Calculated properties

Crystal	Space group	Theory	Remark	Result
Li4PCl	R-3m	PBEsol	without LO-TO splitting	maximum zone-center phonon frequency (no LO-TO splitting) 480 cm^-1
LaAl2Pb2	P-3m1	SevenNet-0 (machine-learned potential)	-	elastic stiffness c44 9.88 GPa